DFT results

When Ar(100) (Fm-3m) covered by FeCo(110) (Pm-3m) is calculated with r2SCAN+rVV10 (remark: this method failed a lab check: work of separation), the work of separation is 0.169 J/m2.
We ran r2SCAN+rVV10 on SrTiO3(110) (Pm-3m) covered by TaAs2(100) (C2/m) and found that its shortest distance across the interface is 1.89 Å and its interfacial dipole shift is 0.984 eV.
We ran HSE06 + SOC on the interface of In0.75Al0.25As0.3125P0.125Sb0.5625 with Hg0.3125Mg0.6875S0.0625Se0.125Te0.8125, (110) orientation, at the in-plane lattice constant of MgSe0.1875Te0.8125 (remark: this method failed a lab check: barrier for electrons) and found that its conduction band offset Ec(Hg0.3125Mg0.6875S0.0625Se0.125Te0.8125) − Ec(In0.75Al0.25As0.3125P0.125Sb0.5625) is 0.498 eV.
We ran r2SCAN+rVV10 on TiAl(110) (P4/mmm) covered by W(110) (Im-3m) and found that its work of separation is 4.39 J/m2, its shortest distance across the interface is 2.58 Å and its interfacial contact potential is 0.757 eV.
When RuB2(001) (Pmmn) on a CaZn2As2(10-11) (P-3m1) substrate, coincidence cell 3 is calculated with r2SCAN+rVV10 with HSE06 band edges (remark: this method failed a lab check: a barrier's change between two metals on one substrate), the n-SBH is 1.08 eV and the p-SBH is 0.134 eV.
We ran r2SCAN+rVV10 with HSE06 band edges on Fm-3m Pt(100) on Pnma BiCuS2(001), fit 2 (remark: this method failed a lab check: a barrier's change between two metals on one substrate) and found that its n-SBH is 0.486 eV and its p-SBH is 0.716 eV.
When CaAl4O7(11-1) (C2/c)/CdTe(110) (F-43m) is calculated with r2SCAN+rVV10 with HSE06 band edges, the valence band offset Ev(CaAl4O7) − Ev(CdTe) is -2.67 eV and the conduction band offset Ec(CaAl4O7) − Ec(CdTe) is 1.92 eV.
When Bi2O2Se(112) (I4/mmm) covered by CuAl2(211) (I4/mcm) is calculated with r2SCAN+rVV10 (remark: this method failed a lab check: work of separation), the work of separation is 1.63 J/m2.